DFT results

## CoNiSi4 (space group R-3m), +1.5% uniaxial strain along [0001], other dimensions held
DFT (PBE) results
average DOS within approximately ±0.2 eV of the Fermi level: 0.186 states/eV per atom

## AuGeSc (space group P63mc)
rSCAN results
remark: doubtful
average DOS within approximately ±0.2 eV of the Fermi level: 0.138 states/eV per atom

## AgGeMgZn (space group F-43m), in the MgAgZnSn lattice
optB88-vdW results
average DOS within approximately ±0.2 eV of the Fermi level: 0.486 states/eV per atom
mean Fermi speed: 9.661 10⁵ m/s

## Ag4CaPSb (space group R3m), in the SrAg4PSb lattice
DFT (PBEsol) results
average DOS within approximately ±0.2 eV of the Fermi level: 0.165 states/eV per atom

## SrCu2Sb2 (space group P4/nmm), -0.5% biaxial strain in the (001) plane
revTPSS results
average DOS within approximately ±0.2 eV of the Fermi level: 0.296 states/eV per atom

## F2NNa4P (space group P3m1)
DFT (PBE) results
average DOS within approximately ±0.2 eV of the Fermi level: 0.192 states/eV per atom

## Se4SnV, nanosheet, in the TaSnSe4 lattice
DFT (PBE) results
average DOS within approximately ±0.2 eV of the Fermi level: 0.512 states/eV per atom

## AlCu2Ir (space group R3m), under 2.5 GPa
LAK results
average DOS within approximately ±0.2 eV of the Fermi level: 0.420 states/eV per atom

## CoFeNiPd (space group Pmmm), under uniaxial strain of +1.5% in the [010] direction
BLYP results
average DOS within approximately ±0.2 eV of the Fermi level: 0.725 states/eV per atom
spin polarization around the Fermi energy: -63.57 %
maximum site-projected spin moment: 2.904 Bohr magnetons

## Pd2GeSi (space group Pmc21), +1% uniaxial strain along [001]
DFT (PBEsol) results
remark: doubtful
average DOS within approximately ±0.2 eV of the Fermi level: 0.249 states/eV per atom

## BCSi (space group P-6m2), in the GaBC lattice
rev-vdW-DF2 results
average DOS within approximately ±0.2 eV of the Fermi level: 0.255 states/eV per atom
mean Fermi speed: 10.81 10⁵ m/s

## CoHfNiSi2 (space group I-4m2), biaxially strained by -2.4% in the (001) plane, cell otherwise fixed
DFT (r2SCAN) results
average DOS within approximately ±0.2 eV of the Fermi level: 0.636 states/eV per atom
energy difference ΔE with respect to the unstrained lattice: 21.67 meV atom⁻¹
avg. in-plane stress (+ = tension): -11.60 GPa

## B4Fe3Ni (space group Imm2), biaxially strained by +2.4% in the (010) plane, cell otherwise fixed
DFT (PBEsol) results
average DOS within approximately ±0.2 eV of the Fermi level: 0.550 states/eV per atom
spin polarization around the Fermi energy: -56.53 %
maximum site-projected spin moment: 1.470 Bohr magnetons
energy difference ΔE with respect to the unstrained lattice: 18.34 meV atom⁻¹
avg. in-plane stress (+ = tension): 14.98 GPa

## Heusler Co2MnSi
DFT (PBE) results
average DOS within approximately ±0.2 eV of the Fermi level: 0.307 states/eV per atom
mean Fermi speed: 5.146 10⁵ m/s
spin polarization around the Fermi energy: 99.80 %
maximum site-projected spin moment: 2.973 Bohr magnetons
observed: ordered moment 3.6 μB (L21, for Mn)

## FePtPdNi (space group Pmmm), +2% uniaxial strain along [001]
DFT (PBEsol) results
average DOS within approximately ±0.2 eV of the Fermi level: 0.819 states/eV per atom
mean Fermi speed: 3.076 10⁵ m/s
spin polarization around the Fermi energy: -58.36 %
maximum site-projected spin moment: 3.285 Bohr magnetons

## ReSSe (space group P-6m2)
DFT (r2SCAN) results
average DOS within approximately ±0.2 eV of the Fermi level: 0.821 states/eV per atom